DFT results

## Ti4ZrC4 in I4/m
OFR2 results
heat of formation: -1.0 eV atom⁻¹

## cubic Cr3Al in Pm-3n, on the lattice of Cr3Si
GGA-PBEsol results
magnetic moment: 0.0 μ_B/atom

## tetragonal Na2GeN2 in I4/mmm
r²SCAN results
average volume per atom: 16 Å^3/atom

## orthorhombic Ti3Zn2Al in Cmmm
HSE results
frequency of the lowest Γ-point optical mode (negative values denote imaginary frequencies): 134.8 cm-1

## rhombohedral YNi2Zn in R-3m
HSE results
frequency of the lowest Γ-point optical mode (negative values denote imaginary frequencies): 115.0 cm-1

## orthorhombic In4As3Sb in Pmm2
r²SCAN results
average volume per atom: 30 Å^3/atom

## orthorhombic Li3NbSe2Te2 in Cmm2
r²SCAN results
frequency of the lowest Γ-point optical mode (negative values denote imaginary frequencies): 40.32 cm-1
average electronic part of the relative permittivity: 3.786
mean long-wavelength refractive index: 1.946

## InAl3P2Sb2 in C2
MACE-MPA-0 (machine-learned potential) results
bulk modulus: 66 GPa

## NbNi4 in I4/m
MS2 results
remark: doubtful: it includes the strain energy of another functional's geometry
heat of formation: -0.2 eV atom⁻¹

## monoclinic TiSe2Br2 in C2/m
PET-OMAD-S+D3(BJ) (machine-learned potential) results
average volume per atom: 23 Å^3/atom

## tetragonal GdSc4 in I4/mmm
LDA (VWN) results
electronic density of states near the Fermi level (within about 0.4 eV): 1.740 states/eV per atom
maximum atom-resolved spin moment: 7.074 Bohr magnetons

## monoclinic BiSb3STe5 in Pm
rVV10 results
frequency of the lowest Γ-point optical mode (negative values denote imaginary frequencies): 32.42 cm-1

## rhombohedral SiGe3 in R3m, -3% biaxial strain in the (0001) plane
MACE-MPA-0 (machine-learned potential) results
frequency of the lowest Γ-point optical mode (negative values denote imaginary frequencies): 56.27 cm-1

## tetragonal Hf4PbGeAs6 in I-42m
r²SCAN results
frequency of the lowest Γ-point optical mode (negative values denote imaginary frequencies): 57.11 cm-1

## rock-salt barium telluride
r²SCAN results
computed VBM–CBM gap: 2.0 eV

## Au2Al2STeSe2 in C2
r²SCAN results
average electronic part of the relative permittivity: 7.823
mean long-wavelength refractive index: 2.797

## MnNi5 in Cmmm, +1.12% shear strain between [100] and [010]
PBEsol+DMFT results
highest long-lived on-site d-electron moment in the paramagnetic (PM) phase: 3.485 Bohr magnetons
maximum equal-time d-shell moment: 3.658 Bohr magnetons

## indium vanadate-V
HSE06+BSE results
binding energy of the lowest zero-momentum exciton: 0.431 eV
first bright exciton energy EX: 2.597 eV

## VGe3S8 in Immm
r²SCAN+D3(BJ) results
remark: not the ground state; doubtful
average volume per atom: 19 Å^3/atom

## orthorhombic Cs2Ag2ZnHgSe4 in C222
rMS-RPBEl results
average volume per atom: 30 Å^3/atom

## tetragonal Zr2Ag3 in P4/nmm, -2% biaxial strain in the (100) plane
HSE results
computed VBM–CBM gap: 0.0 eV

## tetragonal MoNiAl2 in P4mm
DFT-LDA results
electronic density of states near the Fermi level (within about 0.2 eV): 0.504 states/eV per atom
mean magnitude of the group velocity on the Fermi surface: 4.276 10⁵ m/s

## hexagonal MgYAu2 in P63/mmc
GGA-PBEsol results
average volume per atom: 21 Å^3/atom

## trigonal Mg2Y3Sn in P-3m1
r²SCAN results
heat of formation: -0.4 eV atom⁻¹